WNi2Si3 (R3m, No. 160)
functional: PET-OMat-S (machine-learned potential)
compression modulus: 163 GPa

ZrMo3 (Immm, No. 71), using the TiMo3 cell parameters
functional: DFT-PBEsol
D(E) averaged from about 0.2 eV below to about 0.2 eV above E_F: 0.566 states/eV per atom
average Fermi velocity: 6.851 10⁵ m/s